Computed values

| formula | symmetry | method | orientationally averaged effective hole mass (harmonic average) [mₑ] | G_VRH [GPa] | aggregate Young's modulus Y (VRH) [GPa] | polycrystalline Poisson's ratio ν (Hill average) |
|---|---|---|---|---|---|---|
| PoSe2 | C2/m | vdW-DF | 0.286 | 10.94 | 27.31 | 0.248 |